With HISS, we obtain for Ti3VW2Rh3Ga3 (Imm2) (remark: not the ground state) a calculated energy gap of 0.00 eV.

With HISS, we obtain for tetragonal In6 Nb1 Sc4 Ti1 (I4/mmm) a calculated energy gap of 0.00 eV.